{"formula": "CdPb3SnTe5", "sg": "R3m, No. 160", "case": "21% unlike-species pairs, R3m ordering", "xc": "DFT-r2SCAN", "energy relative to the R3m ordering with 29% unlike pairs [meV atom⁻¹]": 1.060}